{"formula": "RbAg2Br6", "sg": "C2/m", "xc": "r2SCAN+rVV10", "optical absorption per unit volume of a small spherical particle in water between 400 and 700 nm [μm²/μm³]": 12, "optical absorption per unit volume of a small spherical particle in water between 700 and 1350 nm [μm²/μm³]": 15}
{"formula": "V3Ni5", "sg": "Cmmm", "xc": "r2SCAN", "d(log moment)/d(log volume)": 5.82, "incompressibility K [GPa]": 208}
{"formula": "Ca2CuSn3", "sg": "#25", "xc": "r2SCAN", "absorptive part of the interband relative permittivity at 0.5 eV": 17, "absorptive part of the interband relative permittivity at 0.75 eV": 19, "absorptive part of the interband relative permittivity at 1 eV": 12, "absorptive part of the interband relative permittivity at 1.25 eV": 16, "absorptive part of the interband relative permittivity at 1.5 eV": 13, "absorptive part of the interband relative permittivity at 2 eV": 23}
{"formula": "CaUBr6", "sg": "#15", "xc": "HSE06", "calculated smallest direct band-gap energy Eg,dir [eV]": 3.07}
{"formula": "Sc3RhGaAl2Sn2", "sg": "#38", "xc": "r2SCAN", "density of states at the Fermi level with spin-orbit coupling [per eV per atom]": 0.30}
{"formula": "beta-NbO(PO4)", "sg": "#62", "xc": "r2SCAN", "second-order elastic constant C11 [GPa]": 264, "second-order elastic constant C12 [GPa]": 99.0, "second-order elastic constant C13 [GPa]": 121, "second-order elastic constant C22 [GPa]": 228, "second-order elastic constant C23 [GPa]": 109, "second-order elastic constant C33 [GPa]": 210}
{"formula": "PtCu6Ag", "sg": "P4/mmm", "xc": "r2SCAN", "absorptive part of the interband relative permittivity at 0.5 eV": 70, "absorptive part of the interband relative permittivity at 0.75 eV": 81, "absorptive part of the interband relative permittivity at 1 eV": 41, "absorptive part of the interband relative permittivity at 1.25 eV": 24, "absorptive part of the interband relative permittivity at 1.5 eV": 18, "absorptive part of the interband relative permittivity at 2 eV": 13}
{"formula": "Tl2PdPt3S6", "sg": "P-3m1", "xc": "r2SCAN + SOC", "spin splitting of the valence band [meV]": 0.00, "linear-in-k valence-band spin-splitting parameter [eV Å]": 0.00, "conduction-band spin splitting [meV]": 0.00, "conduction-band spin-splitting coefficient α [eV Å]": 0.00}
{"formula": "CeEuTe4", "sg": "P4mm", "xc": "r2SCAN+rVV10", "m(Ce) [Bohr magnetons]": 0.97, "m(Eu) [Bohr magnetons]": 6.72}
{"formula": "ordered FrBr0.8Cl0.2", "sg": "#71", "xc": "r2SCAN+rVV10", "electron effective mass along the c axis [m₀]": 0.34, "electron effective mass along the b axis [m₀]": 0.34, "a-axis electron effective mass [m₀]": 0.35}
{"formula": "ordered Hf0.75Ti0.25O2", "sg": "#2", "xc": "r2SCAN shifted to the HSE06 gap", "direct absorption edge (α = 1 μm⁻¹) [eV]": 4.69, "calculated absorption edge offset above Eg [eV]": 0.10, "direct absorption edge (α = 10 μm⁻¹) [eV]": 4.98, "589 nm absorption coefficient due to k-conserving transitions [per μm]": 0.00, "limiting efficiency of a 0.5-micrometre-thick solar cell based on the direct absorption spectrum [%]": 0.0}
{"formula": "Y2RuB6", "sg": "Pbam", "xc": "r2SCAN", "Y 4d partial density of states at the Fermi level per eV per Y atom": 0.20, "Ru 4d partial density of states at the Fermi level per eV per Ru atom": 0.14, "B 2p partial density of states at the Fermi level per eV per B atom": 0.032}
{"formula": "CaYAu2", "sg": "Amm2", "xc": "r2SCAN", "electron occupation of the 4d subshell per yttrium atom": 2.2, "Y 4d-band center vs. EF (occupied states) [eV]": -2.32, "electron occupation of the 5d subshell per gold atom": 9.7, "Au 5d-band center vs. EF (occupied states) [eV]": -4.96}
{"formula": "Sm2Pd2Cd", "sg": "#127", "xc": "r2SCAN", "absorptive part of the interband relative permittivity at 3 eV": 14, "absorptive part of the interband relative permittivity at 5 eV": 5.9}
{"formula": "La2NiGa2", "sg": "#12", "xc": "r2SCAN", "perceptual lightness L*": 77, "color coordinate a*": 1, "b* (CIELAB color)": -1, "CIELAB chroma C*": 1}
{"formula": "C10H12F2O2S", "sg": "#4", "xc": "r2SCAN+rVV10", "second-order elastic constant C46 [GPa]": 1.0}
{"formula": "FeNi6Sb", "sg": "#123", "xc": "r2SCAN", "electron occupation of the 3d subshell per iron atom": 6.5, "Fe 3d-band center vs. EF (occupied states) [eV]": -3.90, "electron occupation of the 3d subshell per nickel atom": 8.9, "Ni 3d-band center vs. EF (occupied states) [eV]": -2.30, "electron occupation of the 5s subshell per antimony atom": 1.6, "Sb 5s-band center vs. EF (occupied states) [eV]": -11.08}
{"formula": "TiTa4", "sg": "R-3m", "xc": "r2SCAN", "remark": "metallic, and in good metals electrons carry most of the heat", "electronic contribution to the thermal conductivity (WF law, PBEsol, 300 K) [W/(m·K)]": 19, "bulk-to-shear modulus ratio": 3.56, "P-wave velocity VP [km/s]": 4.15, "shear wave velocity [km/s]": 1.87, "Debye-averaged speed of sound [km/s]": 2.11, "Debye temperature [K]": 241, "minimum lattice thermal conductivity [W/(m·K)]": 0.64}
{"formula": "Hf6In2N", "sg": "#164", "xc": "r2SCAN", "resistivity–mean free path product along the worst axis [×10⁻¹⁶ Ω m²]": 27.4, "current spin polarisation P [%]": -43}
{"formula": "CaCu2Zn2", "sg": "#139", "xc": "r2SCAN", "Ca 3d partial density of states at the Fermi level per eV per Ca atom": 0.52, "Cu 3d partial density of states at the Fermi level per eV per Cu atom": 0.074, "Zn 3d partial density of states at the Fermi level per eV per Zn atom": 0.006}
{"formula": "CaPdCuGe2", "sg": "#119", "xc": "r2SCAN", "shear modulus of elasticity [GPa]": 35.4, "E [GPa]": 94.2, "lateral contraction ratio ν": 0.33, "crystallographic density Dx [g/cm^3]": 6.53, "incompressibility K [GPa]": 91.7, "universal anisotropy index A^U": 0.33}
{"formula": "NiNb2O6", "sg": "#2", "xc": "r2SCAN+U", "net magnetization [T]": 0.21}
{"formula": "NiNb3(PO4)6", "sg": "P1", "xc": "r2SCAN+U", "E_VBM − E_VBM(opposite spin) [eV]": 0.29, "energy separation between the spin-up and spin-down conduction band minima [eV]": 2.34}
{"formula": "CsBiO2", "sg": "#15", "xc": "r2SCAN", "electron occupation of the 2p subshell per oxygen atom": 5.1, "VBM-referenced center of mass of the occupied O 2p partial DOS [eV]": -1.81}